When the (100) surface of CuMnAs [P4/nmm] (3.5 Å film) is calculated with PBEsol (remark: not the ground state), the surface energy is 1.13 J/m². When a (10-10) slab of hexagonal close-packed aluminum (d_slab = 14.8 Å) is calculated with EAM (force field), the surface energy is 0.93 J/m². As measured, Al (Fm-3m) has a mean surface energy of 1.08 J/m² (solid at melting point). When a (010) slab of MgZn2O3 [Imm2] (d_slab = 19.4 Å) is calculated with MACE-MPA-0+D3(BJ) (machine-learned potential), the surface energy is 1.28 J/m². We ran PBEsol on a (010) slab of Fe3PtPdNi [Amm2] (d_slab = 3.7 Å) and found that its surface energy is 2.36 J/m². We ran PET-OMat-S (machine-learned potential) on a (110) slab of Ti2SnN3Br [P4/mmm] (d_slab = 4.3 Å) and found that its surface energy is -0.19 J/m². When the (010) surface of In3PSb2 [Imm2] (20.1 Å film) is calculated with revTPSS (remark: doubtful: it includes the strain energy of another functional's geometry), the surface energy is 0.37 J/m². When the (100) surface of YRh2Si2 [I4/mmm] (4.0 Å film) is calculated with PET-OMat-S (machine-learned potential), the surface energy is 1.79 J/m². When a (100) slab of gallium niobate [C2/m] (d_slab = 17.9 Å) is calculated with RPBE (remark: doubtful: it includes the strain energy of another functional's geometry), the surface energy is 0.95 J/m². When a (111) slab of L12 AlFe3 [Pm-3m] (d_slab = 4.2 Å) is calculated with MEAM (force field), the surface energy is 1.87 J/m². We ran rigid-ion Morse (force field) on a (11-20) slab of MgZn3O4 [R-3m] (d_slab = 4.6 Å) and found that its surface energy is 2.00 J/m². We ran PBE on a (010) slab of VMo4 [Fmmm] (d_slab = 8.9 Å) and found that its surface energy is 2.79 J/m². We ran LDA on a (11-20) slab of InAlPSb [R3m] (d_slab = 8.4 Å) (remark: doubtful: it includes the strain energy of another functional's geometry) and found that its surface energy is 0.49 J/m². We ran r2SCAN on a (100) slab of WTiO4 [I-4m2] (d_slab = 3.9 Å) (remark: doubtful: it includes the strain energy of another functional's geometry) and found that its surface energy is 0.95 J/m². We ran r2SCAN on a (110) slab of LiAsSe2 [C2/m] (d_slab = 16.3 Å) (remark: doubtful: it includes the strain energy of another functional's geometry) and found that its surface energy is 0.09 J/m². When the (100) surface of Ga3As2P [I-4m2] (6.0 Å film) is calculated with PBEsol (remark: doubtful: it includes the strain energy of another functional's geometry), the surface energy is 0.78 J/m². We ran PBEsol on a (100) slab of PbRuO4 [P-42_1m] (d_slab = 9.5 Å) and found that its surface energy is 0.45 J/m². When a (10-10) slab of delta′-niobium mononitride (d_slab = 5.0 Å) is calculated with WC (remark: doubtful: it includes the strain energy of another functional's geometry), the surface energy is 2.35 J/m². When a (001) slab of indium [Cmce] (d_slab = 10.1 Å) is calculated with LDA (remark: doubtful: it includes the strain energy of another functional's geometry), the surface energy is 0.52 J/m². In experiments on In (I4/mmm), the mean surface energy is 0.674 J/m² (high temperature, near melting point). We ran PBE on a (010) slab of HfIn [Pnma] (d_slab = 6.1 Å) (remark: doubtful: it includes the strain energy of another functional's geometry) and found that its surface energy is 1.23 J/m². When a (100) slab of Li2Mg [Cmcm] (d_slab = 7.3 Å) is calculated with r²SCAN+D3(BJ), the surface energy is 0.75 J/m². We ran LDA on the (10-10) surface of WN [P63mc] (10.1 Å film) (remark: doubtful: it includes the strain energy of another functional's geometry) and found that its surface energy is 1.83 J/m². When the (100) surface of Ir3Rh [I4/mmm] (3.8 Å film) is calculated with PBE (remark: doubtful: it includes the strain energy of another functional's geometry), the surface energy is 2.72 J/m². We ran PET-OMAD-S (machine-learned potential) on a (100) slab of Hf2TaC3 [C2/m] (d_slab = 6.8 Å) and found that its surface energy is 1.95 J/m². We ran LDA on a (110) slab of Ni3Sn2Bi2 [C2/m] (d_slab = 7.7 Å) (remark: doubtful: it includes the strain energy of another functional's geometry) and found that its surface energy is 1.15 J/m².